bixbyite indium(III) oxide (Ia-3), vacancy-Ti pair (V_In–Ti_In), charge -2, on the In site with 6 O at 2.18 Å and the In site with 6 O at 2.13 to 2.23 Å, atom: O with 3 In at 2.04 to 2.13 Å, 2.5 Å from the defect; r2SCAN ΔSCF (remark: such values missed their lab check); core-level O 1s binding-energy shift (relative to the perfect crystal) -1.51 eV; initial-state part of the O 1s shift (relative to the perfect crystal) -1.60 eV; final-state (screening) part of the O 1s shift (relative to the perfect crystal) 0.09 eV
Ga-Zn-O in the amorphous phase (Ga:Zn at. ratio 2:1), O atom (bonded to 1 Ga and 2 Zn at 1.78 to 1.95 Å), defect-free, melt-quenched sample 7; HSE06 on r2SCAN geometries (remark: such values missed their lab check; a learned potential made the glass); quadrupole coupling C_Q of ¹⁷O 3.95 MHz
β-PbF2 (111) surface, reaction PbI* + F* + HI(g) → PbI2* + HF(g) at a top Pb atom (originally bonded to 7 F), A = 1.35 nm² per surface cell; RPBE//r2SCAN+rVV10 (remark: not checked against measurements; may include a rearrangement of the surface); reaction energy of the ligand's uptake -0.34 eV
zinc-blende Si0.5Ge0.5, Co substitutional on Si (Co_Si), an ordered alloy, charge -1, spin 1, about Cs symmetry, nucleus: Si with 4 Ge at 2.39 to 2.41 Å, 3.92 Å from the atom with the most spin, mean of 2 alike; HSE06 (remark: the isotropic part lacks core polarization); principal ²⁹Si hyperfine value (smallest in size) -7.29 MHz; principal ²⁹Si hyperfine value (middle in size) -7.40 MHz; principal ²⁹Si hyperfine value (largest in size) -9.70 MHz
β-silicon nitride (P63/m), Ge-Ge pair (Ge_Si–Ge_Si), q = -1, S = 1/2, approximately C1 symmetry; PBEsol on HSE06 geometries (remark: this charge is never the stable one); net spin on all the Ge atoms 0.31 electrons; net spin on all the N atoms 0.49 electrons; net spin on all the Si atoms 0.19 electrons
gaseous Cu(acac)(C2Me2), name: (acetylacetonato)(2-butyne)copper; binary-encounter-Bethe (BEB) theory on Hartree-Fock orbitals with an ωB97M-V threshold (remark: not checked against measurements); peak total electron-impact ionization cross section 24.9 Å²; electron energy at the peak of the ionization cross section 89 eV
surface step Ir(acac)3* → Ir(CH3C(O)CC(CH3)O)(acac)2* + H* on a slab of Ir(111) carrying 11.2 preadsorbed Al atoms per nm², 1.61 nm² cell, acac: acetylacetonate; harmonic transition-state theory on rev-vdW-DF2 (remark: this method missed its lab check on clean surfaces' barriers; the surface itself rearranges; the layer rearranges into a higher form than its reference, and a lower one may exist; the search may have missed a lower arrangement of the layer; may be too fast, as any rise to the separated fragments isn't counted); log10 of the forward rate constant in s⁻¹ (200 °C) 0.9; log10 of the forward rate constant in s⁻¹ (300 °C) 3.0; log10 of the forward rate constant in s⁻¹ (400 °C) 4.6; log10 of the reaction probability per collision from the gas (300 °C) 0.0
the reaction SiBr2I* → SiBrI* + Br* on Si-terminated ZrSi2(021) (axes c < a < b); optB88-vdW//rev-vdW-DF2 (remark: not checked against measurements); reaction energy (each species adsorbed separately) -0.80 eV
cubic diamond (carbon), C-As pair (C_i–As_C), charge +2, spin 1/2, about Cs symmetry, nucleus: C with 4 C at 1.52 to 1.55 Å, 2.29 Å from the atom with the most spin, mean of 2 alike; r2SCAN on HSE06 geometries (remark: in a test radical the isotropic part was over 25% off the all-electron value); isotropic ¹³C hyperfine coupling a 33.9 MHz; axial ¹³C hyperfine coupling b (A∥ = a + 2b) 5.20 MHz
gaseous BCpMe2, name: (cyclopentadienyl)dimethylborane; binary-encounter-Bethe (BEB) theory on G0W0 levels//ωB97X-D3(BJ) (remark: not checked against measurements); total electron-impact ionization cross section at 70 eV 20.9 Å²; total electron-impact ionization cross section at 100 eV 20.1 Å²; total electron-impact ionization cross section at 200 eV 15.7 Å²; total electron-impact ionization cross section at 500 eV 9.09 Å²; total electron-impact ionization cross section at 1000 eV 5.48 Å²
upward diffusion of subsurface sulfur at the Si/Ti-terminated (0001) facet of Ti5Si3, 2.1 S nm⁻², initial state: lowest-energy site 2.15–4.3 Å deep, final state: lowest-energy site ≤ 2.15 Å deep; r2SCAN+rVV10 + harmonic transition-state theory on rescaled rev-vdW-DF2 geometries and vibrations (remark: not checked against measurements; the slab may have a lower magnetic state); log10 of the rate constant in s⁻¹ (200 °C) -29.0; log10 of the rate constant in s⁻¹ (300 °C) -21.7; log10 of the rate constant in s⁻¹ (400 °C) -16.6
amorphous phase of In-Ga-Zn-O with 1:4:1 cation stoichiometry, O atom (bonded to 1 In and 2 Ga; 2.88 Å from the defect) at interstitial H (charge -1; as H on metal; nearest metals Zn at 1.7 Å, Zn at 1.7 Å, Ga at 2.6 Å, Ga at 3.1 Å and In at 3.3 Å); LAK on r2SCAN geometries (remark: such values missed their lab check; a learned potential made the glass; usually not the lowest form at this charge); quadrupole coupling C_Q of ¹⁷O 4.74 MHz